Computed values

[DFT-PBE] NaLi3H8N4 (space group C2, no. 5), pressurized to 4.5 GPa: hole eff. mass (directional harmonic avg.) = 3.384 m_0
[optB88-vdW] WMo3S6Se2 (space group P-6m2, no. 187): calculated band gap = 0.75 eV